* shorted metal-ferroelectric-metal structure of Pca2_1 HfO2(001) with Mo-terminated MoN(0001) as top and bottom electrodes, single-domain slab with 8 cation planes, MoN in the NiAs structure strained to fit it, atomically abrupt interfaces, polarization measured from the cubic fluorite structure: r2SCAN+rVV10 (remark: not checked against measurements; the electrode is strained by up to 5.7%) out-of-plane electric field Ez inside the film (negative if antiparallel to P) 2.4 MV/cm
* α-quartz SiO2 [P3221], S on O's site next to Sn on Si's site, charge 0, atom: S with 1 Si at 2.08 Å and 1 Sn at 2.31 Å, part of the defect: r2SCAN S Bader charge q (ground state) -1.05 e
* gaseous Ir(OH), name: hydroxoiridium: ωB97M-V//ωB97X-D3(BJ) (remark: a ground state's spin is unsure; not a one-electron transition, so may not be a spectrum's first strong band) energy change of the anion on relaxation from the neutral geometry -0.08 eV
* interstitial-type H defect near the boundary of non-crystalline Al2O3 on non-crystalline SiO2, 0.3 Å deep in the amorphous SiO2 measured from interface #2, number of bonds: 1 to O for charge +1 e, 1 to Al for charge -1 e: HSE06 (remark: one site in one model; a lower state of another sort isn't counted; the H stays a proton, with its electrons on the stack's own atoms; its depth differs with its charge; this method missed its lab check) effective correlation energy U_eff at charge state 0 -2.73 eV
* gas-phase ion-pair formation e⁻ + LaCl2(SMe) → LaCl(SMe)⁺ + Cl⁻ + e⁻: ωB97M-V//ωB97X-D3(BJ) (remark: not checked against measurements) 0 K thermochemical threshold energy 7.35 eV
* hydrogen-terminated Si0.5Ge0.5 (100)-(2×1) with singly capped dimer atoms, modified by adding 2.4 × 10¹⁴ cm⁻² of HCl, recoil ejection of SiCl3 from the surface, SiCl3 launched as a whole along the outward normal, its Si having 1 bond to surface Ge and lying 1.08 Å below the outermost atom, 1.22 nm² surface cell, T = 0 K: r2SCAN (remark: not checked against measurements) E_removal (neutral SiCl3 to infinite separation, unrelaxed) 2.75 eV
* gas-phase reaction SrCp2 + NH3 → SrCp(NH2) + CpH: r2SCAN-D4//ωB97M-V (remark: not checked against measurements; the saddle lies below the separated products; the barrier from the reactants' complex may be much higher) HTS − ΣH(separated reactants) at 298 K, one step 72.9 kJ/mol
* ionizing electron–AlCl2(NH2) collision in the gas phase that yields the AlCl2 cation, a neutral NH2 fragment and 2 free electrons: PBE0-D3(BJ)//ωB97X-D3(BJ) (remark: not checked against measurements) 0 K thermochemical threshold energy 12.31 eV